DFT-HSE06 run on rhombohedral Al3NiTi2 (R-3m) finished: K_0 = 139 GPa
DFT-PBEsol run on tetragonal Sc2TmO4I (P4/mmm) finished: volume = 15.5 Å3/atom
DFT-r2SCAN run on Ti2SiC (P4/mmm) finished: lattice constant a = 3.340 Å, unit-cell edge length c = 4.765 Å, mass density = 4.244 g/cm^3, average nearest-neighbour interatomic distance = 2.361 Å, minimum first-shell distance around C = 2.361 Å, largest C–ligand distance in the first coordination shell = 2.383 Å
DFT (LDA) run on hexagonal ZnAl5 (P-6m2) finished: N(E) within ~0.2 eV of E_F = 0.354 states/eV per atom
r²SCANh run on hexagonal Zn3S2Te (P63mc) finished: calculated min. direct gap = 1.314 eV
DFT-PBEsol run on orthorhombic SnNa2Br4 (Cmmm) (remark: doubtful) finished: direction-averaged hole mass m_h (harmonic mean) = 1.330 m₀
SevenNet-l3i5 (machine-learned potential) run on SrCaYAgSe4 (P2/m) finished: shear sound speed (polycrystalline) = 2.063 km s⁻¹, Θ_D (elastic) = 229.9 K
DFT-HSE06 run on triclinic In3ZnPTe4 (P1) finished: calculated energy band gap = 1.59 eV
WC run on tetragonal SnPt2Rh (P4/mmm), uniaxially strained by +1.2% along [110] finished: N(E) within ~0.2 eV of E_F = 0.638 states/eV per atom, average v_F = 2.961 10⁵ m/s
SOGGA run on tetragonal Al2MgSe4 (I-4) finished: direction-averaged hole mass m_h (harmonic mean) = 0.957 m₀, VRH shear modulus G = 18.42 GPa, Hill Young's modulus E_H = 47.20 GPa, c11 = 52.06 GPa, c12 = 22.42 GPa
DFT-HSE06 run on hexagonal CdCsP (P63/mmc) finished: formation energy = -0.37 eV/atom
DFT (LDA) run on orthorhombic Ga4As3Sb (Amm2) finished: calculated energy band gap = 0.00 eV [observed: GaAs0.75Sb0.25 (alloy, F-43m): band gap = 1.08 eV (film, 300 K, photoemission)]
rev-vdW-DF2 run on rhombohedral TlKO (R-3m) finished: frequency of the lowest Γ-point optical mode (negative values denote imaginary frequencies) = 23.64 cm^-1
DFT-PBEsol run on WPtAgAl (F-43m) finished: formation energy = 0.24 eV/atom
rVV10 run on rhombohedral Bi2Te3 (R-3m), +1.5% uniaxial strain along [11-20] finished: frequency of the lowest Γ-point optical mode (negative values denote imaginary frequencies) = 37.81 cm^-1
DFT-r2SCAN run on MgB2O4 (Cccm) (remark: doubtful) finished: direction-averaged hole mass m_h (harmonic mean) = 1.126 m₀
DFT-PBEsol run on monoclinic CdZn2CoMg2 (C2/m) finished: net spin moment = 0.06 μB per atom
DFT (LDA) run on cubic CoIrZrMg (F-43m) finished: volume = 14.9 Å3/atom
PET-OMat-S+D3(BJ) (machine-learned potential) run on monoclinic Au4Ca4As3P (Cm) finished: shear sound speed (polycrystalline) = 2.120 km s⁻¹, Θ_D (elastic) = 254.0 K
DFT-PBEsol run on cubic Y3LaP4 (Pm-3m) finished: VRH shear modulus G = 56.83 GPa, Hill Young's modulus E_H = 139.8 GPa, largest normal-mode wavenumber at the simulation cell's Brillouin-zone center = 290.8 cm^-1, energy relative to the composition-weighted average of LaP and YP in their Fm-3m forms = 37.86 meV/atom, VRH Poisson's ratio = 0.230, longitudinal sound speed in the polycrystalline material = 5.848 km s⁻¹
PET-OMat-S (machine-learned potential) run on FeNi5Ga2 (I4/mmm) (remark: doubtful: the cell and its end members may not have kept one structure) finished: energy relative to the composition-weighted average of Fe3Ga and Ni3Ga in their Pm-3m forms = 21.64 meV/atom
DFT-PBEsol run on orthorhombic Ca3S2Se (Immm) (remark: without LO-TO splitting) finished: maximum zone-center phonon frequency (no LO-TO splitting) = 244 cm^-1
DFT-r2SCAN run on K2MgCl2I2 (I4/mmm) finished: direction-averaged hole mass m_h (harmonic mean) = 1.147 m₀
EAM (force field) run on Ta2W2Mo (I4mm) finished: VRH shear modulus G = 106.8 GPa, Hill Young's modulus E_H = 279.7 GPa, c11 = 364.3 GPa, c12 = 182.5 GPa, c13 = 182.0 GPa, c33 = 371.9 GPa